Computed values

[r²SCAN] GeHf2Nb (space group #123), neutral germanium antisite on the hafnium site, 32-atom simulation cell: electronic DOS in a window of about ±0.4 eV centered on the Fermi energy = 0.733 states/eV per atom
[r²SCAN] Nb3Ta5W8 (space group #35), hafnium-on-tantalum substitution (site 5 of 5), 6.67% Hf doping: electronic DOS in a window of about ±0.4 eV centered on the Fermi energy = 0.773 states/eV per atom
[SCAN] Mn4As6S3 (space group R3m), Ge substituting for As (site 2 of 4), 1 in 12: electronic DOS in a window of about ±0.4 eV centered on the Fermi energy = 0.422 states/eV per atom
[r²SCAN] As2GaIn3N2 (space group #38), cadmium-on-gallium substitution, substitution level 1/4: electronic DOS in a window of about ±0.4 eV centered on the Fermi energy = 0.181 states/eV per atom
[LDA] Al5Co2Ti (space group #139): electronic DOS in a window of about ±0.4 eV centered on the Fermi energy = 0.503 states/eV per atom
[rVV10] TaTiW6 (space group #123): electronic DOS in a window of about ±0.4 eV centered on the Fermi energy = 0.601 states/eV per atom
[LAK] CaIrO8Ti2 (space group #65), neutral oxygen self-interstitial, 24-atom simulation cell: electronic DOS in a window of about ±0.4 eV centered on the Fermi energy = 0.420 states/eV per atom
[GGA-PBEsol] Au12Cr2Mo (space group #87): electronic DOS in a window of about ±0.4 eV centered on the Fermi energy = 0.615 states/eV per atom, electron spin polarization in an energy window around EF = 48.24 %, maximum local spin moment = 3.459 μB, CrAu4–MoAu4 mixing energy (I4/m endmembers as reference) = -22.08 meV atom⁻¹
[GGA-PBEsol] Cr4GaNiS8 (space group #216), neutral sulfur antisite on the chromium site, 28-atom simulation cell: electronic DOS in a window of about ±0.4 eV centered on the Fermi energy = 0.371 states/eV per atom, electron spin polarization in an energy window around EF = 41.43 %, cell spin magnetic moment = 19.42 μB, maximum local spin moment = 2.628 μB
[GGA-PBEsol] C4CrHf4Ti (space group #12): electronic DOS in a window of about ±0.4 eV centered on the Fermi energy = 0.601 states/eV per atom
[HSE12s] Te8Ti5 (space group #12), neutral titanium self-interstitial, 26-atom simulation cell: electronic DOS in a window of about ±0.4 eV centered on the Fermi energy = 0.585 states/eV per atom
[r²SCAN] IrMg4Rh3 (space group #166): electronic DOS in a window of about ±0.4 eV centered on the Fermi energy = 0.678 states/eV per atom